First-principles data

With r2SCAN+U shifted to the HSE06 gap, we obtain for Ca2CrNbO6 (space group P21/c) a refractive index extrapolated to infinite wavelength of 2.15, an ε∞ of 4.61, a refractive index n (λ = 589 nm) of 2.21, an optical birefringence (λ → ∞) of 0.010, a birefringence at 589 nm of 0.011 and an Abbe's number of 25.

With r2SCAN shifted to the HSE06 gap, we obtain for SnZnP4O12 (space group C2/c) a refractive index extrapolated to infinite wavelength of 1.72, an ε∞ of 2.94, a refractive index n (λ = 589 nm) of 1.74, an optical birefringence (λ → ∞) of 0.049, a birefringence at 589 nm of 0.053 and an Abbe's number of 41.

When LuAlO3 (Pnma) is measured, the refractive index is 1.94 (single crystal, at 365 nm, Ce-activated). With r2SCAN shifted to the HSE06 gap, we obtain for LuAlO3 (space group Cmcm) a refractive index extrapolated to infinite wavelength of 1.82, an ε∞ of 3.29, a refractive index n (λ = 589 nm) of 1.84, an optical birefringence (λ → ∞) of 0.012, a birefringence at 589 nm of 0.012 and an Abbe's number of 55.

Calculations on ErIBr2 (space group C2/m) with r2SCAN+rVV10 shifted to the HSE06 gap yield a refractive index extrapolated to infinite wavelength of 1.95, an ε∞ of 3.78, a refractive index n (λ = 589 nm) of 2.00, an optical birefringence (λ → ∞) of 0.065, a birefringence at 589 nm of 0.078 and an Abbe's number of 23.